Calculated properties

We ran HSE06 on r2SCAN geometries on an H atom (of a hydroxyl; nearest O at 0.981 and 2.05 Å; its O has Zn at 2.04 Å (which has 4 O), In at 2.21 Å (6 O), In at 2.27 Å (5 O)) at interstitial H (charge +1; as a hydroxyl; nearest metals Zn at 2.4 Å, Zn at 2.5 Å, In at 2.6 Å, In at 2.7 Å and In at 2.9 Å) in amorphous In-Zn oxide (In:Zn = 2:1) (remark: such values missed their lab check, which had only other elements; a learned potential made the glass) and found that its ²H C_Q is 0.250 MHz and its electric field gradient asymmetry parameter is 0.02.
We ran HSE06 on r2SCAN geometries on an H atom (neighbours Zn at 1.76 Å (which has 3 O), In at 1.84 Å (5 O); nearest O at 2.75 and 2.75 Å; H at 2.28 Å) at an O vacancy holding two H (charge 0; as two H on metals; the missing O was bonded to 4 In and 1 Zn; nearest metals Zn at 1.7 Å, In at 2.4 Å, In at 2.6 Å, In at 2.7 Å and In at 2.7 Å) in amorphous In-Zn oxide (In:Zn = 5:1) (remark: such values missed their lab check, which had only other elements; a learned potential made the glass) and found that its ²H C_Q is 0.054 MHz and its electric field gradient asymmetry parameter is 0.47.